ferroelectric orthorhombic hafnium dioxide, Ti_Hf-H_i associate, charge state -2, C1 symmetry
functional: RPBE at r2SCAN's lattice
mean distance from H to 2 Hf neighbours (for the defect's H): 1.955 Å

fluorinated α-Al2O3(0001) with 10.2×10¹⁴ F/cm², reaction Al(dmae)* + F* + Hdmae(g) → Al(dmae)2* + HF(g) (dmae = 2-dimethylaminoethoxide) at a top Al atom (originally bonded to 3 F and 3 O), with surface reconstruction, 1.37 nm² surface cell
functional: ωB97M-V//r2SCAN+rVV10
remark: not checked against measurements; the surface has many rebuilt forms, and lower ones may exist
reaction energy of the ligand's uptake: -0.68 eV

diamond cubic Si (Fd-3m), Ge on Si's site next to interstitial N, net spin 0 μB at charge +1 and 1 μB at charge 0
functional: DD-r2SCAN
remark: such values missed their lab check
relaxation energy (charge +1, from the geometry of charge 0): 0.18 eV
Huang Rhys factor (charge +1, from the geometry of charge 0): 9.7
effective phonon energy (charge +1, along the +1/0 configuration coordinate): 18 meV
relaxation energy (charge 0, from the geometry of charge +1): 0.11 eV
Huang Rhys factor (charge 0, from the geometry of charge +1): 4.6
effective phonon energy (charge 0, along the +1/0 configuration coordinate): 23 meV

Ge(111) capped by a monolayer of Br, one on each topmost Ge, etch step Cl2(g) → Cl (on a further Br) + Cl (on a further Ge), with the surface's Ge-Br parted, which frees BrCl (the first reaction of Cl2 near the Ge-Ge back bond of (*Ge)3GeBr), 1.25 nm² surface cell
functional: rev-vdW-DF2//r2SCAN+rVV10
remark: r2SCAN+rVV10 missed its lab check on barriers; another bond may react more easily
activation barrier (from the adsorbed state): 1.84 eV
transition-state energy (relative to the separated reactants): 1.68 eV
reverse barrier: 2.16 eV
overall barrier (largest rise from any state to a later one): 1.84 eV

hexagonal lanthanum(III) oxide (P-3m1), vacancy-assisted diffusion of substitutional S on O sites, path: the lowest for long-range travel within one plane, charge +2
functional: DFT (r2SCAN)
remark: not checked against measurements
migration barrier: 1.63 eV
migration volume (positive if pressure raises the barrier): 7.7 Å³
slope of the migration barrier with tensile biaxial strain in the (001) plane: -8 meV/%
slope of the migration barrier with tensile strain under uniaxial stress along [100] (minimum over orientations): -55 meV/%
slope of the migration barrier with tensile strain under uniaxial stress along [100] (maximum over orientations): 39 meV/%

B on Si's site with added H near the interface of HfO2 on Si(001), 0.0 Å into the amorphous HfO2 from interface 1, the upper (001) face of Si against HfO2
functional: hybrid DFT (HSE06)
remark: one site in one model; shallow levels aren't counted; the passivant doesn't stay bonded at the defect; includes a wider rearrangement of the stack
stable charge with the Fermi level at the VBM of Si: 2 e
stable charge with the Fermi level at the CBM of Si: 0.00 e

reaction Ti(CH3)2Cp2* → Ti(CH2)(CH3)Cp2* + H* on Si-terminated C54-TiSi2(111) precovered with 3.9 N(CH3)2 per nm², surface cell area 1.82 nm²
functional: RPBE//rev-vdW-DF2
remark: the barrier may be too high, as the path starts above the reactants' lowest state; the layer rearranges into a higher form than its reference, and a lower one may exist; the search may have missed a lower arrangement of the layer; only an estimate, as no saddle converged
energy of the transition state relative to the gas-phase reactant: 4.32 eV
energy of the transition state less that on the clean surface, both relative to the gas: 3.14 eV

one Co adatom on the Ir(111) surface biaxially compressed by 3%
functional: RPBE
remark: not checked against measurements
hopping diffusion barrier in the easiest direction: 0.162 eV

amorphous sp²-bonded BN, reaction B-N + HCl → B-Cl + H-N of one molecule with one B-N bond, at one 1.44 Å bond picked for a low transition state, with the attacked B bonded to 3 N, and the leaving N to 3 B at angles of 106° and 112° to the bond
functional: r2SCAN on r2SCAN+rVV10 geometries
remark: the same calculation in r2SCAN+rVV10 missed its lab check on reaction energies; the glass is a bond-switching model
reaction energy (from the free gas and the empty glass, negative if favourable): -1.00 eV

SiH3 adsorbed on Si-terminated tetragonal MoSi2(112) precovered with 16.9 F per nm², 1.24 nm² cell
functional: RPBE//rev-vdW-DF2
remark: the same calculation in rev-vdW-DF2 missed its lab check on clean surfaces; the surface itself rearranges; the layer rearranges into a higher form than its reference, and a lower one may exist; the layer has a lower arrangement that the search missed; may include a further rebuilding of the surface
formation energy (against SiH4(g) and H2(g)): 1.12 eV
change in adsorption energy from the clean surface (positive if weaker): 1.63 eV

bare CoSi2(111), ending in a Si-Co-Si trilayer, ordered monolayer of the carboxylic acid C5H10O2 (R-COOH → RCOO* + ½ H2, R = butyl), 5.47 molecules per nm², 2 per cell
functional: BEEF-vdW on rev-vdW-DF2 geometries
remark: this kind of calculation missed its lab check; such changes were mostly too negative; includes a rearrangement of the surface
change in work function on coating: -3.02 eV

bare Cu(100) slab, surface Cu atom (bonded to 8 Cu, and to 2 C of the adsorbate; level with the adsorbate-free surface's top heavy atom; one of 2 alike) beside intact adsorbed aniline, θ = 0.99 nm⁻²
functional: r2SCAN+rVV10
shortest bond length Cu-Cu: 2.45 Å
longest bond length Cu-Cu: 2.67 Å
shortest bond length Cu-C (to the adsorbate): 2.24 Å
longest bond length Cu-C (to the adsorbate): 2.44 Å